First-principles data

| formula | system | method | mean anion displacement relative to the cations [Å] | effective charge per anion over the polarization reversal path [e] |
|---|---|---|---|---|
| HfO2:Sr (Pca2₁, 3.12% cation-site substitution, 1.56% of O sites vacant for charge balance) | (001) thin film, in-plane biaxial strain +2%, one Hf31SrO63 quasirandom supercell, homogeneous ferroelectric switching along the Pbcm path in which O²⁻ penetrates the cation planes | r2SCAN+rVV10 | 0.718 | -2.09 |